Simulation summary

Task: estimate the HSE06 on r2SCAN geometries result for an O atom (bonded to 1 In and 2 Zn; to 2 In and 2 Zn without the defect; 1.74 Å from the defect) at an O vacancy holding two H (charge +2; as one H on metal and a hydroxyl; the missing O was bonded to 2 In and 1 Ga; nearest metals Ga at 1.8 Å, In at 2.3 Å, In at 2.4 Å, Zn at 3.4 Å and Zn at 3.7 Å) in a-InGaZnO (In:Ga:Zn = 5:1:6) (remark: such values missed their lab check; a learned potential made the glass).
Answer: quadrupole coupling C_Q of ¹⁷O 3.70 MHz

Q: What does DD-RSH-CAM give for carbon incorporated on the cadmium sublattice in cubic magnesium cadmium telluride Mg3CdTe4 [P-43m] (an ordered alloy)?
A: The distance from the C atom to its nearest neighbour, Te (charge +2) is 2.25 Å, the displacement of the C atom from the lattice site (charge +2) is 0.05 Å, the distance from the C atom to its nearest neighbour, Te (charge +1) is 2.33 Å, the displacement of the C atom from the lattice site (charge +1) is 0.03 Å, the distance from the C atom to its nearest neighbour, Te (charge -1) is 2.14 Å and the displacement of the C atom from the lattice site (charge -1) is 1.77 Å.

Q: What does r2SCAN give for an In atom (bonded to 6 O; 3.89 Å from the defect) at an O vacancy holding one H (charge +1; as H on metal; the missing O was bonded to 2 In and 2 Zn; nearest metals Zn at 2.2 Å, Zn at 2.3 Å, In at 2.3 Å, In at 2.6 Å and In at 3.0 Å) in amorphous In-Zn-O with In:Zn = 2:1 (remark: such values missed their lab check, which had only other elements; a learned potential made the glass)?
A: The quadrupole coupling C_Q of ¹¹⁵In is 162 MHz and the field-gradient asymmetry η is 0.69.

Q: What does r2SCAN+rVV10 give for the etch step (*O)2SiF2 + CH3F(g) → (*O)SiF3 + *OCH3 (CH3F breaking the Si-O back bond; once the site has reacted with 1 HF) on amorphous SiO2 with 4.1 × 10¹⁴ F atoms/cm² (at the Si that starts bonded to F at 1.56, F at 1.57, O at 1.60 and O at 1.60 Å, whose 1.60 Å bond breaks, 1.45 nm² cell) (remark: one edge is a state of the slab's back; one patch of a glass that a learned potential made; one site of one small amorphous model; the surface is metastable, as it has a lower form)?
A: The highest occupied level of the slab (before the step, relative to vacuum) is -8.84 eV and the lowest unoccupied level of the slab (before the step, relative to vacuum) is -2.33 eV.

Task: estimate the r2SCAN+rVV10//rev-vdW-DF2 result for the dissociation of adsorbed CH3CHCH3 into adsorbed CH3CHCH2 and H on the N/Ti-terminated TiN(100) surface (remark: not checked against measurements).
Answer: reaction energy (each species adsorbed separately) 0.80 eV

Q: What does RPBE//r2SCAN+rVV10 give for a neutral S atom on Si's site in Si(111) surface with H termination (1.15 nm² cell) (remark: r2SCAN+rVV10 missed its lab check; the dopant has lost some of that site's bonds)?
A: The segregation energy from the eighth atomic layer to the top atomic layer (negative if favourable) is -0.28 eV and the segregation energy from the eighth atomic layer to the fourth atomic layer (negative if favourable) is 0.02 eV.

Q: What does RPBE on r2SCAN+rVV10 geometries give for one Ga atom on suspended single-layer 1H-WS2 with two adjacent S2 double vacancies, each an empty column (remark: the same calculation in r2SCAN+rVV10 missed its lab check)?
A: The binding energy (at its deepest site, against the free atom, positive if bound) is 1.95 eV, the energy relative to the free atom (at the transition state for passing through) is 0.59 eV, the energy relative to an adatom on the pristine sheet (at its deepest site) is -1.65 eV and the energy relative to an adatom on the pristine sheet (at the transition state for passing through) is 0.89 eV.

Q: What does r2SCAN-D4/SMD//B3LYP-D4 give for the aqueous cleavage of the Y-O bond of Y(OH)2(H2O)-OSi(OH)3 (a cluster model of a silicate of Y) by water (3 further explicit waters, in pure water, hydrolysis) (remark: this method missed its lab check; the metal has fewer neighbors than in many solids, so may react far more easily than its film; the metal may hold too few waters; ωB97M-V's barriers on metals are below measured ones; forms with a further bridge, which can be much lower, were left out)?
A: The Gibbs energy barrier at 25 °C (largest rise from the reactants or any minimum reached first) is 26.2 kJ/mol and the log10 of the Eyring rate per bond in s⁻¹ (25 °C, in pure water) is 8.2.

Task: estimate the harmonic transition-state theory on RPBE//rev-vdW-DF2 result for the reaction Rh(C2H4)2(Cp)* → Rh(C2H4)(Cp)* + C2H4* on Rh(111) precovered with 5.1 O per nm² (1.57 nm² cell) (remark: only an estimate, as no saddle converged; may be too fast, as any rise to the separated fragments isn't counted).
Answer: log10 of the forward rate constant in s⁻¹ (200 °C) -4.1, log10 of the forward rate constant in s⁻¹ (300 °C) -0.8 and log10 of the forward rate constant in s⁻¹ (400 °C) 1.5

Q: What does r2SCAN+rVV10 give for a ferroelectric Pca2_1 ZrO2(001) film sandwiched between W(110) electrodes under short-circuit conditions (8 cation planes thick, bcc W strained to fit the film, abrupt single-domain model, polarization counted from cubic fluorite, polarized from bottom to top, with one O moved from the film's outermost layer into the electrode at the bottom interface, one per 80 Å², neutral cell, planes counted from the interface that the polarization points away from) (remark: not checked against measurements)?
A: The density of states at the Fermi level in cation plane 7 is 0.0073 per eV per cation and the density of states at the Fermi level in cation plane 8 is 0.18 per eV per cation.

Q: What does B3LYP-D4/C-PCM give for NH3-assisted H2O2 oxidation of the Si–H bond in Si(SiH3)(OH)2-H in water (Si cluster model) (3 further explicit waters, etchant at 1 mol/L, its parts already together, multistep oxidation) (remark: this method missed its lab check)?
A: The Gibbs energy rise at 25 °C (between the two points that set ωB97M-V's barrier) is 63.5 kJ/mol.

Q: What does LDA + Kubo-Greenwood on PBEsol geometries give for niobium atoms randomly occupying iridium lattice sites in cubic Ir (iridium) [Fm-3m] (5.8 per 100 lattice sites, atoms at rest, averaged over directions) (remark: spin-orbit coupling, which is left out, would probably raise it)?
A: The residual resistivity is 16.0 μΩ cm and the residual resistivity per defect concentration is 2.8 μΩ cm per % of sites.